Simulation summary

When a free-standing (101) slab of tetragonal (P42/nmc) ZrO2 with 6 cation layers (indexed on a 3.6 × 3.6 × 5.2 Å cell, with 2 H2O taken up on each face, doped with 2 N for O and 1 O vacancy per 45 Å² cell, dopants in the middle layers) is calculated with LDA on r2SCAN+rVV10 geometries (remark: not checked against measurements; sensitive to the arrangement of H), the magnitude of the doping-induced change in the vacuum-level step is 0.15 eV.